DFT-r2SCAN predicts that a Zn atom (neighbours O at 1.97, 2.02, 2.04 and 2.06 Å; nearest metal Zn at 2.80 Å; 4.6 Å from the defect) at an O vacancy (charge +1; the missing O was bonded to 1 Ga and 3 Zn; nearest metals Ga at 1.8 Å, Zn at 2.1 Å, Zn at 2.9 Å, Zn at 3.1 Å and Ga at 3.3 Å) in amorphous InGaZnO4 (cooled at 3 K/ps) (remark: a learned potential made the glass; it may ionize in a larger cell; this form is never the stable one in HSE06) has an atomic s spin population ρs in the PAW sphere of 0.004 electrons, a p contribution to the atom's net spin in its projector augmented-wave (PAW) sphere of 0.002 electrons and a d-projected spin population within the atomic PAW sphere of 0.002 electrons.